{"formula": "the reaction BCl* + H* → HCl* + B* on Ru(0001)", "xc": "harmonic transition-state theory on RPBE//rev-vdW-DF2", "remark": "only an estimate, as no saddle converged", "common logarithm of the rate constant of the forward reaction in s⁻¹ per site, at 200 °C and unit coverages": -6.6, "common logarithm of the rate constant of the forward reaction in s⁻¹ per site, at 300 °C and unit coverages": -3.1, "common logarithm of the rate constant of the forward reaction in s⁻¹ per site, at 400 °C and unit coverages": -0.5, "lg(k_rev/s⁻¹) at 300 °C, site-normalised, unit coverages": 11.7}
{"formula": "bond scission of adsorbed MoO2Br2 that gives MoO2Br* and Br* on molybdenum (321)", "xc": "harmonic transition-state theory on RPBE//rev-vdW-DF2", "remark": "it probably has a faster way to split; only an estimate, as no saddle converged", "200 °C forward rate constant, log10(k/s⁻¹)": 10.7, "300 °C forward rate constant, log10(k/s⁻¹)": 11.0, "400 °C forward rate constant, log10(k/s⁻¹)": 11.2, "lg(k_rev/s⁻¹) at 300 °C, site-normalised, unit coverages": 4.9, "log10 of the reaction probability per incident gas molecule at 300 °C": 0.0}
{"formula": "*SiHN(C(CH3)(NCH3))(CH3) → *Me-amd + *SiH on NiSi2(111) (Si-term.)", "case": "Me-amd: N,N'-dimethylacetamidinate", "xc": "harmonic transition-state theory on optB88-vdW//rev-vdW-DF2", "remark": "the same calculation in rev-vdW-DF2 missed its lab check on barriers; the barrier may be too low, as DFT didn't follow the whole path", "200 °C forward rate constant, log10(k/s⁻¹)": 7.3, "300 °C forward rate constant, log10(k/s⁻¹)": 8.5, "400 °C forward rate constant, log10(k/s⁻¹)": 9.3, "lg(k_rev/s⁻¹) at 300 °C, site-normalised, unit coverages": 7.9}
{"formula": "the reaction Mo(NH)I* → Mo(NH)* + I* on Mo/N-terminated β-Mo2N(001)", "xc": "harmonic transition-state theory on rev-vdW-DF2", "remark": "this method missed its lab check on barriers; the program warned about an electronic state", "200 °C forward rate constant, log10(k/s⁻¹)": 8.4, "300 °C forward rate constant, log10(k/s⁻¹)": 9.1, "400 °C forward rate constant, log10(k/s⁻¹)": 9.7, "lg(k_rev/s⁻¹) at 300 °C, site-normalised, unit coverages": 11.0}
{"formula": "N(CH3)3(ads) → CH3N(CH2)CH3(ads) + H(ads) on Al-terminated γ-TiAl(110)", "xc": "harmonic transition-state theory on r²SCAN+rVV10//rev-vdW-DF2", "remark": "the same calculation in rev-vdW-DF2 missed its lab check on barriers; the slab's lower magnetic state isn't used", "200 °C forward rate constant, log10(k/s⁻¹)": -3.2, "300 °C forward rate constant, log10(k/s⁻¹)": -0.5, "400 °C forward rate constant, log10(k/s⁻¹)": 1.5, "lg(k_rev/s⁻¹) at 300 °C, site-normalised, unit coverages": -0.6, "log10 of the reaction probability per incident gas molecule at 300 °C": -7.8}
{"formula": "scission of surface-bound CH2OH into surface-bound CH2 and OH on Pt(111)", "xc": "harmonic transition-state theory on rev-vdW-DF2", "remark": "this method missed its lab check on barriers", "200 °C forward rate constant, log10(k/s⁻¹)": -0.5, "300 °C forward rate constant, log10(k/s⁻¹)": 2.0, "400 °C forward rate constant, log10(k/s⁻¹)": 3.7, "lg(k_rev/s⁻¹) at 300 °C, site-normalised, unit coverages": 7.5}
{"formula": "elementary step RuO(OH)* + * → RuO2* + H* on RuAl(100) with Al termination", "xc": "harmonic transition-state theory on optB88-vdW//rev-vdW-DF2", "remark": "the same calculation in rev-vdW-DF2 missed its lab check on barriers", "200 °C forward rate constant, log10(k/s⁻¹)": 2.9, "300 °C forward rate constant, log10(k/s⁻¹)": 4.6, "400 °C forward rate constant, log10(k/s⁻¹)": 5.8, "lg(k_rev/s⁻¹) at 300 °C, site-normalised, unit coverages": 3.5}
{"formula": "formation of cyclo[CH2CH2CH2CHCH]* and H* from cyclo[CH2CH2CH2CH2CH]* on the CoSi(100) facet with Co/Si termination", "xc": "harmonic transition-state theory on rev-vdW-DF2", "remark": "this method missed its lab check on barriers", "200 °C forward rate constant, log10(k/s⁻¹)": 8.6, "300 °C forward rate constant, log10(k/s⁻¹)": 9.4, "400 °C forward rate constant, log10(k/s⁻¹)": 10.0, "lg(k_rev/s⁻¹) at 300 °C, site-normalised, unit coverages": 7.9}
{"formula": "the reaction TiI4* → TiI3* + I* on Si-terminated C54-TiSi2(111)", "xc": "harmonic transition-state theory on optB88-vdW//rev-vdW-DF2", "remark": "the same calculation in rev-vdW-DF2 missed its lab check on barriers; the saddle has no imaginary mode on a rigid slab; the saddle is mainly another motion than the bond's breaking", "200 °C forward rate constant, log10(k/s⁻¹)": 12.0, "300 °C forward rate constant, log10(k/s⁻¹)": 12.1, "400 °C forward rate constant, log10(k/s⁻¹)": 12.1, "lg(k_rev/s⁻¹) at 300 °C, site-normalised, unit coverages": 6.4, "log10 of the reaction probability per incident gas molecule at 300 °C": 0.0}
{"formula": "elementary step cyclo[CH(SiH3)CHCHCHCH]* ⟶ cyclo[CH(SiH2)CHCHCHCH]* + H* on the Ru/Si-terminated (110) facet of RuSi in the CsCl structure", "xc": "harmonic transition-state theory on r²SCAN+rVV10//rev-vdW-DF2", "remark": "the same calculation in rev-vdW-DF2 missed its lab check on barriers; it probably has a faster way to split", "200 °C forward rate constant, log10(k/s⁻¹)": 10.3, "300 °C forward rate constant, log10(k/s⁻¹)": 10.8, "400 °C forward rate constant, log10(k/s⁻¹)": 11.2, "lg(k_rev/s⁻¹) at 300 °C, site-normalised, unit coverages": 10.1, "log10 of the reaction probability per incident gas molecule at 300 °C": 0.0}
{"formula": "*SiH3N(C(CH3)(NCH3))(CH3) → *Me-amd + *SiH3 on CoSi2(111) (Si-term.)", "case": "Me-amd: N,N'-dimethylacetamidinate", "xc": "harmonic transition-state theory on RPBE//rev-vdW-DF2", "remark": "the reactant is unbound in this method, so this means little", "200 °C forward rate constant, log10(k/s⁻¹)": 1.7, "300 °C forward rate constant, log10(k/s⁻¹)": 3.4, "400 °C forward rate constant, log10(k/s⁻¹)": 4.7}
{"formula": "elementary step CH3N(CH3)CH2C(CH3)O* → CH3N(CH3)CHC(CH3)O* + H* on the Ni-terminated (100) surface of δ-Ni2Si (axes b < a < c)", "xc": "harmonic transition-state theory on rev-vdW-DF2", "remark": "this method missed its lab check on barriers", "200 °C forward rate constant, log10(k/s⁻¹)": 6.7, "300 °C forward rate constant, log10(k/s⁻¹)": 8.0, "400 °C forward rate constant, log10(k/s⁻¹)": 8.9, "lg(k_rev/s⁻¹) at 300 °C, site-normalised, unit coverages": 6.8, "log10 of the reaction probability per incident gas molecule at 300 °C": 0.0}
{"formula": "scission of surface-bound CH3N(CH2)CHO into surface-bound CH3NCHO and CH2 on Cu(111)", "xc": "harmonic transition-state theory on RPBE//rev-vdW-DF2", "200 °C forward rate constant, log10(k/s⁻¹)": -0.9, "300 °C forward rate constant, log10(k/s⁻¹)": 1.5, "400 °C forward rate constant, log10(k/s⁻¹)": 3.3, "lg(k_rev/s⁻¹) at 300 °C, site-normalised, unit coverages": 3.9}
{"formula": "loss of one F atom from adsorbed PF3 to the surface, forming PF2* and F*, on Si-terminated MoSi2(112) in the tetragonal phase", "xc": "harmonic transition-state theory on RPBE//rev-vdW-DF2", "remark": "the reactant is unbound in this method, so this means little", "200 °C forward rate constant, log10(k/s⁻¹)": 12.2, "300 °C forward rate constant, log10(k/s⁻¹)": 12.2, "400 °C forward rate constant, log10(k/s⁻¹)": 12.3}
{"formula": "bond scission of adsorbed HCO that gives CH* and O* on nickel (111)", "xc": "harmonic transition-state theory on optB88-vdW//rev-vdW-DF2", "remark": "the same calculation in rev-vdW-DF2 missed its lab check on barriers", "200 °C forward rate constant, log10(k/s⁻¹)": 2.5, "300 °C forward rate constant, log10(k/s⁻¹)": 4.3, "400 °C forward rate constant, log10(k/s⁻¹)": 5.5, "lg(k_rev/s⁻¹) at 300 °C, site-normalised, unit coverages": 0.4}
{"formula": "the reaction SiH3CH3* → CH3* + SiH3* on Si-terminated PtSi(011) (axes b < a < c)", "xc": "harmonic transition-state theory on optB88-vdW//rev-vdW-DF2", "remark": "the same calculation in rev-vdW-DF2 missed its lab check on barriers", "200 °C forward rate constant, log10(k/s⁻¹)": -2.3, "300 °C forward rate constant, log10(k/s⁻¹)": 0.1, "400 °C forward rate constant, log10(k/s⁻¹)": 1.7, "lg(k_rev/s⁻¹) at 300 °C, site-normalised, unit coverages": -10.9, "log10 of the reaction probability per incident gas molecule at 300 °C": -11.6}